We ran HSE06 ΔSCF on r2SCAN geometries on an O atom (of a hydroxyl; neighbours Ga at 1.95 Å (which has 5 O), Ga at 2.03 Å (6 O), In at 2.32 Å (5 O); H at 0.994 Å; 0.99 Å from the defect) at interstitial H (charge +1; as a hydroxyl; nearest metals Ga at 2.5 Å, Ga at 2.6 Å, Ga at 2.6 Å, In at 2.8 Å and In at 2.9 Å) in non-crystalline In-Ga oxide of metal composition In:Ga = 2:1 (remark: a learned potential made the glass; without the cell's charged background, about 0.2 eV higher per unit of positive charge) and found that its O 1s core-level shift (CLS) from the mean O binding energy in the pristine film is 2.09 eV.
We ran HSE06 ΔSCF on r2SCAN geometries on an O atom (neighbours Ga at 1.86 Å (which has 4 O), Zn at 1.95 Å (4 O), Zn at 2.00 Å (3 O), Zn at 2.24 Å (4 O); 2.69 Å from the defect) at an O vacancy (charge 0; the missing O was bonded to 4 Zn; nearest metals Zn at 1.6 Å, Zn at 1.7 Å, Zn at 1.8 Å, Zn at 1.9 Å and Zn at 2.7 Å) in amorphous In-Ga-Zn oxide (In:Ga:Zn = 1:3:6) (remark: not checked against measurements; a learned potential made the glass) and found that its O 1s core-level shift (CLS) from the mean O binding energy in the pristine film is -0.13 eV.
When the v_O-Ga_In associate in bixbyite indium(III) oxide (Ia-3) (charge +2, on the In site with 6 O at 2.13 to 2.23 Å, atom: O with 1 Ga at 1.96 Å and 3 In at 2.14 to 2.41 Å, 2.0 Å from the defect) is calculated with HSE06 ΔSCF on r2SCAN geometries (remark: such values missed their lab check), the O 1s BE shift vs. pristine crystal is 1.09 eV.
When an O atom (of a hydroxyl; neighbours Ga at 1.88 Å (which has 4 O), Zn at 1.97 Å (4 O), Zn at 2.39 Å (5 O); H at 0.981 Å; 0.98 Å from the defect) at interstitial H (charge +1; as a hydroxyl; nearest metals Ga at 2.3 Å, Zn at 2.4 Å, Zn at 2.7 Å, Zn at 2.7 Å and Ga at 3.2 Å) in amorphous mixed oxide of indium, gallium and zinc in the atomic proportions 1:3:2 is calculated with r2SCAN ΔSCF (remark: a learned potential made the glass; without the cell's charged background, about 0.2 eV higher per unit of positive charge), the O 1s core-level shift (CLS) from the mean O binding energy in the pristine film is 2.09 eV.
We ran r2SCAN ΔSCF on HSE06 geometries on an O atom (bonded to 2 Si at 1.62 to 1.65 Å with an angle of 138°; 3.3 Å from the defect's centre; 0.7 Å into the amorphous SiO2 from the Si/SiO2 interface at the channel's upper face) at a Si dangling bond (backed by three Si, a centre of the Pb family) (charge +1; 1.1 Å into the Si from the Si/SiO2 interface at the channel's upper face) in a stack of HfO2/SiO2/Si(110) (remark: atoms' shifts narrowly missed their lab check; one small model of the interface) and found that its EB(O 1s) − mean EB(O 1s, interior of defect-free a-SiO2 on the upper channel face) is -0.12 eV.
We ran r2SCAN ΔSCF on Ga_Zr in monoclinic zirconium dioxide (P21/c) (charge -1, atom: O with 1 Ga at 2.11 Å and 3 Zr at 2.14 to 2.29 Å, 2.1 Å from the defect) (remark: such values missed their lab check) and found that its O 1s core-level shift relative to the same site in the perfect crystal is -0.46 eV, its O 1s XPS chemical shift vs. the mean of all oxygen sites in the defect-free crystal is -0.24 eV, its O 1s BE shift due to initial-state effects, relative to the same lattice site in the pristine bulk is -0.37 eV and its final-state relaxation contribution to the O 1s BE shift from the perfect-lattice value at the same site is -0.09 eV.
We ran PBEsol ΔSCF on HSE06 geometries on an O atom (bonded to 4 Hf at 2.14 to 2.33 Å; 3.1 Å into the amorphous HfO2 from the interface) in a stack of a-La2O3/a-HfO2 stack (remark: atoms' shifts narrowly missed their lab check; one small model of the interface; includes this model's interface dipole) and found that its O 1s binding energy shift relative to the average inside the amorphous La2O3 is 1.18 eV, its initial-state (IS) term of the O 1s core-level shift (CLS) with the mean line inside the amorphous La2O3 taken as zero is 0.93 eV and its final-state contribution to the O 1s core-level shift relative to the mean line inside the amorphous La2O3 is 0.25 eV.
We ran HSE06 ΔSCF on r2SCAN geometries on an O atom (neighbours Zn at 1.98 Å (which has 4 O), Zn at 1.99 Å (5 O), In at 2.12 Å (6 O), In at 2.26 Å (5 O)) in amorphous mixed oxide of indium, gallium and zinc in the atomic proportions 3:1:2 (defect-free, melt-quenched sample 6) (remark: not checked against measurements; a learned potential made the glass) and found that its O 1s core-level shift (CLS) from the mean O binding energy in the pristine film is 0.00 eV.
When an O atom (bonded to H and C, and to Si of the surface) of intact adsorbed MeOH on clean Si0.5Ge0.5(100)-p(2×2) with buckled dimers (θ = 0.82 nm⁻²) is calculated with PBEsol ΔSCF on r2SCAN+rVV10 geometries (remark: not checked against measurements; one random arrangement of the alloy; less sure, as electrons probably drifted into a level that the hole pulls down), the O 1s core-level shift relative to O bonded to H and C in gas-phase methanol is 0.39 eV.
We ran HSE06 ΔSCF on an O atom (bonded to 2 Si at 1.59 to 1.63 Å with an angle of 132°; 4.3 Å from the defect's centre; 0.9 Å into the amorphous SiO2 from the interface) at an O vacancy (charge -1; spin moment 1 μB; 2.7 Å into the amorphous SiO2 from the interface) in a stack of SiO2 on Si3N4 (remark: atoms' shifts narrowly missed their lab check; one small model of the interface; the mean of any spin-split line) and found that its XPS binding-energy shift of O 1s from the same atom's defect-free value is -0.79 eV.
When an O atom (bonded to C, and to Hf of the surface) of intact adsorbed acetic acid on fluorinated (-111) facet of m-HfO2 (θ_F = 18.3 nm⁻²) (θ = 0.76 nm⁻²) is calculated with PBEsol ΔSCF on r2SCAN+rVV10 geometries (remark: not checked against measurements; the surface is metastable, as it has a lower form; a bond of the surface opens), the O 1s core-level shift (CLS) from the line of O bound to C in gas-phase AcOH is 1.06 eV.
We ran PBEsol ΔSCF on HSE06 geometries on an O atom (bonded to 3 Al at 1.78 to 2.00 Å; 6.4 Å from the defect's centre; 5.0 Å into the amorphous Al2O3 from the interface at the Ga face (0001) of Al0.25Ga0.75N) at an O vacancy (charge 0; 3.2 Å into the amorphous Al2O3 from the interface at the N face (000-1) of Al0.25Ga0.75N) in a stack of Al2O3 on Al0.25Ga0.75N(0001) (remark: atoms' shifts narrowly missed their lab check; one small model of the interface; the glass has partly ordered) and found that its O 1s chemical shift from the average binding energy in the bulk-like region of the amorphous Al2O3 in the absence of the defect is -0.32 eV, its initial-state (IS) core-level shift ΔEIS of O 1s, with the mean binding energy inside the defect-free amorphous Al2O3 taken as zero is -0.32 eV and its total minus initial-state O 1s BE shift, both measured from the mean line inside the amorphous Al2O3 with the defect absent is 0.00 eV.
When the Li_Zn-Ga_Zn associate in zinc oxide (charge 0, atom: O with 1 Ga at 1.84 Å, 2 Zn at 1.98 Å and 1 Li at 2.06 Å, 1.8 Å from the defect) is calculated with HSE06 ΔSCF on r2SCAN geometries (remark: such values missed their lab check), the O 1s BE shift vs. pristine crystal is 0.21 eV.
We ran r2SCAN ΔSCF on r2SCAN+rVV10 geometries on an O atom (in C3H7O2Si; bonded to C and Si) of the adsorbed product of the step O-SiMe2(NMe2)* + HCOOH → O-SiMe2(O2CH)* + HNMe2 (earlier: SiMe2(NMe2)2 binds at O-H and loses NMe2 as HNMe2) on silanol-terminated SiO2 (α-cristobalite, (101) face) with 4.9 single ≡Si–OH sites per nm² (θ = 0.61 nm⁻²) (remark: not checked against measurements; the product may have lower forms) and found that its O 1s core-level shift (CLS) from the line of O bound to C in gas-phase HCOOH is 0.69 eV, its initial-state contribution to the oxygen 1s chemical shift from oxygen bonded to carbon in HCOOH vapour is 1.91 eV and its final-state contribution to the O 1s core-level shift relative to O bonded to C in gas-phase HCOOH is -1.22 eV.
We ran HSE06 ΔSCF on r2SCAN geometries on an O atom (neighbours Ga at 1.83 Å (which has 4 O), Zn at 1.90 Å (4 O), Ga at 1.96 Å (3 O); 2.8 Å from the defect) at interstitial H (charge -1; as H on metal; nearest metals Ga at 1.5 Å, Ga at 3.6 Å, Ga at 3.6 Å and Zn at 3.9 Å) in low-density amorphous InGaZnO4 (4.75 g/cm³) (remark: not checked against measurements; a learned potential made the glass; usually not the lowest form at this charge; without the cell's charged background, about 0.2 eV higher per unit of positive charge) and found that its O 1s core-level shift (CLS) from the mean O binding energy in the pristine film is 0.71 eV.
We ran HSE06 ΔSCF on an O atom (bonded to 1 H at 0.97 Å and 1 Si at 1.65 Å with an angle of 112°; bonded to the added H; 3.1 Å into the amorphous SiO2 from the interface at the Si face (0001) of 4H-SiC) at interstitial H (charge +1; 3.8 Å into the amorphous SiO2 from the interface at the Si face (0001) of 4H-SiC) in a stack of SiO2/4H-SiC (polar faces) (remark: atoms' shifts narrowly missed their lab check; one small model of the interface; a bond of the stack has broken) and found that its O 1s chemical shift from the average binding energy in the bulk-like region of the amorphous SiO2 in the absence of the defect is 1.54 eV.
When an O atom (bonded to H and C, and to Mg of the surface; donating an H bond to O) of intact adsorbed EtOH on clean (100) surface of MgO (θ = 0.71 nm⁻²) is calculated with PBEsol ΔSCF on r2SCAN+rVV10 geometries (remark: not checked against measurements), the core-level O 1s binding-energy shift (relative to O bonded to H and C in gaseous EtOH) is -1.48 eV.
We ran HSE06 ΔSCF on r2SCAN geometries on an O atom (neighbours In at 2.08 Å (which has 5 O), In at 2.16 Å (6 O), In at 2.19 Å (6 O); 2.93 Å from the defect) at an O vacancy holding one H (charge -1; as H on metal; the missing O was bonded to 1 In and 2 Ga; nearest metals Ga at 1.8 Å, In at 2.1 Å, Ga at 2.7 Å, In at 3.2 Å and Zn at 3.3 Å) in amorphous mixed oxide of indium, gallium and zinc in the atomic proportions 2:1:1 (remark: not checked against measurements; a learned potential made the glass; it may ionize in a larger cell; metals trap two of the electrons, and in HSE06 such forms are almost never as stable as charge +1; includes a lasting rearrangement of the glass; without the cell's charged background, about 0.2 eV higher per unit of positive charge) and found that its O 1s core-level shift (CLS) from the mean O binding energy in the pristine film is -0.91 eV.
We ran LAK ΔSCF on r2SCAN geometries on an added O atom (bonded to 5 Ta at 2.11 to 2.54 Å; in the electrode's outer plane) at O on N's site (in the electrode's outer plane) in a stack of metal-insulator-metal stack (monoclinic HfO2(001), TaN(001) electrodes) (remark: atoms' shifts narrowly missed their lab check; one small model of the interface; the stack has a lower, rebuilt form; the shift's zero is unsure by a few tenths of an eV) and found that its O 1s BE shift (zero at the mean line of defect-free monoclinic HfO2(001), 3–5.5 Å from the metal) is -0.03 eV.
When an O atom (bonded to 1 Al at 1.88 Å and 3 Mo at 2.06 to 2.17 Å; 1.2 Å outside the electrode's outer plane) in a stack of Mo(110)/amorphous Al2O3/Mo(110) with an excess of 6.2 O atoms nm⁻² is calculated with r2SCAN ΔSCF (remark: atoms' shifts narrowly missed their lab check; one small model of the interface; the stack has a lower, rebuilt form; the shift's zero is unsure by a few tenths of an eV), the O 1s binding energy shift relative to the average in amorphous Al2O3 at 3 to 5.5 Å from the metal is -1.04 eV.
We ran PBEsol ΔSCF on HSE06 geometries on an O atom (bonded to 1 H at 0.97 Å, 1 Zn at 1.98 Å and 1 Hf at 2.24 Å; bonded to the added H; 1.2 Å into the amorphous InGaZn4O7 from the interface) at an O vacancy with added NH (charge +4; 0.4 Å into the amorphous InGaZn4O7 from the interface) in a stack of a-HfO2/a-InGaZn4O7 stack (remark: atoms' shifts narrowly missed their lab check; one small model of the interface; includes a wider rearrangement of the stack; atoms move off their sites; the passivant doesn't stay bonded at the defect) and found that its O 1s chemical shift from the average binding energy in the bulk-like region of the amorphous InGaZn4O7 in the absence of the defect is 2.01 eV, its initial-state (IS) core-level shift ΔEIS of O 1s, with the mean binding energy inside the defect-free amorphous InGaZn4O7 taken as zero is 1.24 eV and its total minus initial-state O 1s BE shift, both measured from the mean line inside the amorphous InGaZn4O7 with the defect absent is 0.77 eV.
When a Bi substitutional on Al in corundum (aluminum(III) oxide) (charge 0, atom: O with 3 Al at 1.80 to 1.93 Å, 1 Bi at 2.15 Å and 1 O at 2.30 Å, 2.1 Å from the defect) is calculated with HSE06 ΔSCF on r2SCAN geometries (remark: such values missed their lab check), the O 1s BE shift vs. pristine crystal is -0.58 eV.
We ran RPBE ΔSCF on r2SCAN+rVV10 geometries on an O atom (in CHO2; bonded to C, and to Rh of the surface) of reacted HCOOH (split into CHO2 (on Rh) and H (on Rh)) on pristine Rh(111) (θ = 1.01 nm⁻²) (remark: not checked against measurements; other products may be lower) and found that its O 1s core-level shift (CLS) from O bound to C in gas-phase HCOOH after conversion to the vacuum scale by adding the adsorbate-free surface's work function is -2.87 eV.
When the P_Se-O_Se associate in 2H-tungsten diselenide (2H polytype, at the measured lattice, charge -1, atom: O with 3 W at 2.07 to 2.08 Å, part of the defect) is calculated with PBEsol ΔSCF on r2SCAN geometries (remark: such values missed their lab check), the O 1s core-level binding energy shift relative to substitutional O on the Se site in charge state 0 is -0.46 eV.